First-principles data

5-layer stack of MoS2 in AbA BcB CaC AcA CbC stacking, sites lettered from the bottom, anions in capitals by optB86b-vdW (remark: not checked against measurements) => in-plane lattice parameter a constrained to the monolayer value 3.161 Å, binding energy per pair of adjacent layers 25.26 meV/Å², electrostatic potential difference (vacuum above minus vacuum below) -178.1 mV, out-of-plane polarization P_2D (positive upward) -1.577 pC/m
a 5-layer stack of WSe2 in AbA CaC BcB CbC BcB stacking, sites lettered from the bottom, anions in capitals by LDA (remark: not checked against measurements) => in-plane lattice parameter a constrained to the monolayer value 3.252 Å, electrostatic potential difference (vacuum above minus vacuum below) 131.6 mV, out-of-plane polarization P_2D (positive upward) 1.165 pC/m
AbA/BaB/AbA-stacked 3-layer WS2, sites lettered from the bottom, anions in capitals by optB86b-vdW (remark: not checked against measurements) => in-plane lattice parameter a constrained to the monolayer value 3.168 Å, binding energy per pair of adjacent layers 25.30 meV/Å², electrostatic potential difference (vacuum above minus vacuum below) 0.0 mV, out-of-plane polarization P_2D (positive upward) 0.000 pC/m
5-layer stack of BN in Ab Bc Ca Ab Ba stacking, sites lettered from the bottom, anions in capitals by rev-vdW-DF2 (remark: not checked against measurements) => in-plane lattice parameter a constrained to the monolayer value 2.509 Å, binding energy per pair of adjacent layers 21.25 meV/Å², electrostatic potential difference (vacuum above minus vacuum below) 421.2 mV, out-of-plane polarization P_2D (positive upward) 3.729 pC/m
two-dimensional α-type In2Se3 monolayer, at -4% biaxial strain, relaxed from a polar start, fourfold metal below and sixfold above by r2SCAN (remark: not checked against measurements; another form is lower than the polar one) => in-plane lattice parameter a 3.891 Å, vertical centre-to-centre distance between the highest and lowest atoms 6.94 Å, height of the middle anion above the metals' mean 0.386 Å, out-of-plane polarization P_2D (positive upward) -12.41 pC/m, electrostatic potential step ΔV (upper minus lower vacuum) -1.401 V, mean in-plane 2D stress (positive if tensile) -4.85 N/m
stack of MoSe2, MoSe2 and WSe2 (bottom to top) in AbA BcB CbC stacking, sites lettered from the bottom, anions in capitals, strained to a common lattice by rev-vdW-DF2 (remark: not checked against measurements) => in-plane lattice parameter a 3.296 Å, binding energy per pair of adjacent layers 22.82 meV/Å², electrostatic potential difference (vacuum above minus vacuum below) -14.9 mV, out-of-plane polarization P_2D (positive upward) -0.132 pC/m
parallel-stacked bilayer H-MoTe2 sliding from AbA BcB to AbA CaC, at +2% biaxial strain, sites lettered from the bottom, anions in capitals by optB86b-vdW (remark: not checked against measurements) => fixed lattice constant (a = (1 + ε)a_monolayer at the applied strain ε) 3.589 Å, Δ(V_vac,top − V_vac,bottom) 134.6 mV, switchable vertical polarization in 2D (half the absolute difference in areal dipole density between the two states) 0.596 pC/m, second-order 2D elastic constant C11 of a single sheet 76.5 N/m, second-order 2D elastic constant C12 of a single sheet 18.0 N/m
stack of MoS2, WS2 and WS2 (bottom to top) in AbA BcB CbC stacking, sites lettered from the bottom, anions in capitals, strained to a common lattice by optB86b-vdW (remark: not checked against measurements) => in-plane lattice parameter a 3.166 Å, binding energy per pair of adjacent layers 25.14 meV/Å², electrostatic potential difference (vacuum above minus vacuum below) -22.8 mV, out-of-plane polarization P_2D (positive upward) -0.202 pC/m
bilayer of WSSe (S-W-Se from the bottom) on MoSSe (S-Mo-Se from the bottom) sliding from AbA BcB to AbA CaC stacking, sites lettered from the bottom, anions in capitals, strained to a common lattice by optB86b-vdW (remark: not checked against measurements) => in-plane lattice parameter a 3.229 Å, Δ(V_vac,top − V_vac,bottom) 111.3 mV, switchable vertical polarization in 2D (half the absolute difference in areal dipole density between the two states) 0.493 pC/m
In2S3 (monolayer, structure type α-In2Se3), relaxed from a polar start, fourfold metal below and sixfold above by r2SCAN (remark: not checked against measurements; another form is lower than the polar one) => in-plane lattice parameter a 3.889 Å, vertical centre-to-centre distance between the highest and lowest atoms 6.35 Å, height of the middle anion above the metals' mean 0.378 Å, out-of-plane polarization P_2D (positive upward) -14.35 pC/m, electrostatic potential step ΔV (upper minus lower vacuum) -1.621 V
Ga2Se3 (monolayer, structure type α-In2Se3), at +2% biaxial strain, relaxed from a polar start, fourfold metal below and sixfold above by r2SCAN (remark: not checked against measurements; another form is lower than the polar one) => in-plane lattice parameter a 3.869 Å, vertical centre-to-centre distance between the highest and lowest atoms 6.22 Å, height of the middle anion above the metals' mean 0.371 Å, out-of-plane polarization P_2D (positive upward) -10.64 pC/m, electrostatic potential step ΔV (upper minus lower vacuum) -1.202 V, mean in-plane 2D stress (positive if tensile) 2.46 N/m
4-layer stack of InSe in AbbA BccB CaaC AbbA stacking, sites lettered from the bottom, anions in capitals by LDA (remark: not checked against measurements) => in-plane lattice parameter a constrained to the monolayer value 3.951 Å, electrostatic potential difference (vacuum above minus vacuum below) -33.9 mV, out-of-plane polarization P_2D (positive upward) -0.300 pC/m